Ag2Cu3Ru in P3m1, #156 by r²SCAN → magnetization M 0.19 Bohr magnetons per atom